When a free pair of neutral silicon and gallium atoms (lowest electronic state found, relative to the separated-atom limit) is calculated with scalar-relativistic MP2 (remark: not checked against measurements; less sure, as one determinant describes the pair poorly), the pair interaction energy at an interatomic distance of 0.6 Å is 497.3 eV. When a (110) superlattice of perovskite SrTiO3 and BaTiO3 (3 and 1 cation planes in turn, stress-free, space group Pm, pseudocubic axes a ≤ b) is calculated with PBEsol on r2SCAN+rVV10 geometries (remark: not checked against measurements), the average BEC of Ti along a is 6.87 e, the average Born effective charge of Ti along the b axis is 6.87 e, the mean titanium Born dynamical charge along c is 7.07 e, the average BEC of O along a is -3.17 e, the average Born effective charge of O along the b axis is -3.17 e and the mean oxygen Born dynamical charge along c is -3.23 e. We ran RPBE-D3(0) on r2SCAN+rVV10 geometries on one Ne atom on free-standing pristine monolayer 1H-WS2 (remark: r2SCAN+rVV10 missed its lab check on the few such cases measured) and found that its E_ads (physisorption, negative = bound) is -0.053 eV and its energy at the minimum within the aperture relative to the separated gas and sheet is 9.39 eV. We ran r2SCAN meta-GGA on an added Fe atom in a-SiO2 (q = 0, ensemble mean over amorphous models, lowest-energy site in each) (remark: a learned potential made the glass) and found that its Bader charge on the Fe atom is 0.97 e and its M_tot is 4 μB. When Al-doped rutile TiO2 with 2 Al replacing Ti and 1 O vacancy per 16 formula units ((101) film, biaxial strain ε = +2%, minimum-energy configuration among those sampled, P1) is calculated with DFT-LDA (remark: not checked against measurements; the rutile cell can't hold a distortion that may lower it; for one orientation of the dopants), the energy of the strained cell relative to the stress-free cell is 25.2 meV per formula unit and the average biaxial stress (+ tensile, − compressive) is 6.3 GPa. We ran rev-vdW-DF2 on an ordered monolayer of the thiol C18H38S (R-SH → RS* + H*, R = octadecyl, H* on a surface anion) on clean (10-10) facet of AlN (packing density 3.24 molecules/nm², 1 per supercell) (remark: this kind of calculation missed its lab check; such changes were mostly too negative) and found that its work function change upon coating (vacuum level shift, no band bending) is -0.92 eV. We ran RPBE on cubic Ge (Fd-3m) (under equibiaxial tensile strain in the (111) plane, relaxed along the normal) and found that its mean in-plane true stress σ∥ (biaxial ε = 24%) is 9.30 GPa. We ran ωB97M-V//ωB97X-D3(BJ) on the gas-phase dissociative electron attachment e⁻ + RuCpMe(CO)2 → RuCpMe(CO)⁻ + CO (remark: not checked against measurements) and found that its thermochemical onset at 0 K is 0.65 eV.